First-principles data

We ran r2SCAN+rVV10 on initially clean Si(100)-p(2×2) with buckled dimers after adsorption of 6.8 HBr molecules per nm² (1.18 nm^2 surface supercell) (remark: a rebuilt layer, which a real surface needn't reach; this method missed its lab check on level shifts) and found that its highest occupied level of the slab (relative to vacuum) is -6.02 eV and its lowest unoccupied level of the slab (relative to vacuum) is -4.44 eV. We ran r2SCAN+rVV10 on the reaction O-SiH3* + H → O-SiH2* + H2 (hydrogen abstraction by a radical; following O-H* + SiH3(NiPr2) → O-SiH3* + HNiPr2; the grafted Si is bonded to one O of the surface) on SiO2(101) (α-cristobalite, 4.9 single silanols/nm²) (slab area 1.63 nm² per cell) and found that its highest occupied level of the slab (after the step, with any gaseous product gone, relative to vacuum) is -5.64 eV, its lowest unoccupied level of the slab (after the step, with any gaseous product gone, relative to vacuum) is -3.16 eV and its change in the cell's outward dipole (after the step, with any gaseous product gone, from the surface before the step) is -0.03 e Å.